Calculated properties

Compound; Space group; Case; Functional; Remark; Result
Ag3Cu2; P4/nmm; -; MACE-MPA-0 (machine-learned potential); -; "C44 49.73 GPa; Voigt-Reuss-Hill Poisson ratio ν_VRH 0.364; speed of sound (longitudinal, polycrystalline) 3.689 km/s; transverse acoustic velocity vT in polycrystalline form 1.708 km/s; elastic-constant Debye temperature TD 228.9 K"
Cu₂FeAlO₄; P3̄m1; (112̄0) slab, 7.0 Å thick film; DFT-PBEsol; doubtful; surface energy γ 1.24 J m-2